Computed values

According to DFT-r2SCAN, HfMoSi (P4/nmm) has a net magnetization of 0.0 μB/atom.
According to r²SCAN+U, NiMnO$_{3}$ (R3c) has a modulus of rigidity (G) of 119 GPa and a Young's modulus (Y) of 300 GPa.